Calculated properties

Compound, Space group, System, Functional, Remark, Result
cubic SiC, F4̄3m, "Al_Si substitutional defect at a 30° Shockley partial with Si core, Burgers vector 1/6⟨112⟩, line along ⟨110⟩, glide plane (111), core structure: glide set, with its core atoms paired along the line, one defect per 12.3 Å of line", HSE06 on r2SCAN geometries, the same calculation in r2SCAN missed its lab check in Si, "defect–dislocation interaction energy, attraction counted as positive, Fermi energy 0.77 eV above the valence band edge 1.68 eV; defect–dislocation interaction energy, attraction counted as positive, Fermi energy 2.23 eV above the valence band edge 0.44 eV"
cubic Si, Fd3̄m, "interstitial hafnium atom at a 90° Shockley partial dislocation, Burgers vector 1/6⟨112⟩, line along ⟨110⟩, glide plane (111), core structure: glide set, with the double-period reconstruction, one defect per 15.4 Å of line", dielectric-dependent r2SCAN hybrid on r2SCAN geometries, the same calculation in r2SCAN missed its lab check, "defect–dislocation interaction energy at defect charge q = +1, with attraction counted as positive 0.93 eV"
cubic GaAs, F4̄3m, "selenium on the arsenic sublattice at the Ga-core 90° Shockley partial dislocation, Burgers vector 1/6⟨112⟩, line along ⟨110⟩, glide plane (111), core structure: glide set, with the double-period reconstruction, one defect per 16.0 Å of line", r2SCAN, "this method missed its lab check in Si; includes the potential of a charged line, which depends on the cell", "defect–dislocation interaction energy, attraction counted as positive, Fermi energy 0.21 eV above the valence band edge 0.55 eV; defect–dislocation interaction energy, attraction counted as positive, Fermi energy 0.82 eV above the valence band edge 0.55 eV"